crystal & system & functional & remark & result \\
\hline
the gas-phase protolysis WH2(O)F2 + H2 → WH3(O)F + HF & - & r2SCAN-D4//ωB97X-D3(BJ) (ωB97X-V for some structures) & the same calculation in ωB97M-V missed its lab check on activation energies & activation enthalpy at 298 K (from separated reactants, singlet path) 103.7 kJ/mol \\
gas-phase protolysis Mo((CH3)3CN)2Cl2 + HI → Mo((CH3)3CN)2ClI + HCl & - & PW6B95-D3(BJ)//ωB97X-D3(BJ) & the same calculation in ωB97M-V missed its lab check on activation energies & activation enthalpy at 298 K (from separated reactants, singlet path) 26.0 kJ/mol \\
gas-phase protolysis of the aluminum complex Al(CH3CH(CH3)O)(CH3)2 by HBr to give Al(CH3CH(CH3)O)(CH3)Br + CH4 & - & PW6B95-D3(BJ)//ωB97X-D3(BJ) & the same calculation in ωB97M-V missed its lab check on activation energies & activation enthalpy at 298 K (from separated reactants, singlet path) 2.3 kJ/mol \\
gas-phase abstraction channel Cu(iPr-amd) + O → Cu(CH3CH(CH3)NC(CH3)NC(CH3)CH3) + OH & iPr-amd: N,N'-diisopropylacetamidinate & PBE0-D3(BJ)//ωB97X-D3(BJ) & the same calculation in ωB97M-V missed its lab check on activation energies; the saddle lies below the separated products & activation enthalpy at 298 K (from separated reactants, triplet path) -191.7 kJ/mol \\
gas-phase reaction of RhH(CO)3 with CH3CH2I giving the oxidative-addition product RhH(C2H5)I(CO)3 & - & CCSD(T)//ωB97X-D3(BJ) & the same calculation in ωB97M-V missed its lab check on activation energies; backside and radical paths weren't searched; its basis overbinds saddles with such heavy atoms, so the barrier is probably too low & activation enthalpy at 298 K (from separated reactants, singlet path) 104.1 kJ/mol \\
gas-phase reaction of Mo(C6H6)(CO)2 with CH3CH2I giving the oxidative-addition product Mo(C2H5)(C6H6)I(CO)2 & - & PW6B95-D3(BJ)//ωB97X-D3(BJ) & the same calculation in ωB97M-V missed its lab check on activation energies; backside and radical paths weren't searched & activation enthalpy at 298 K (from separated reactants, singlet path) 8.0 kJ/mol \\
the gas-phase protolysis SiH3N(CH3)2 + HN(CH3)2 → SiH2(N(CH3)2)2 + H2 & - & PBE0-D3(BJ)//ωB97X-D3(BJ) & the same calculation in ωB97M-V missed its lab check on activation energies & activation enthalpy at 298 K (from separated reactants, singlet path) 105.3 kJ/mol \\
the gas-phase protolysis Al(C2H5)2(CH3O) + CH3OH → Al(C2H5)(CH3O)2 + C2H6 & - & CCSD(T)//ωB97X-D3(BJ) & the same calculation in ωB97M-V missed its lab check on activation energies & activation enthalpy at 298 K (from separated reactants, singlet path) -16.9 kJ/mol \\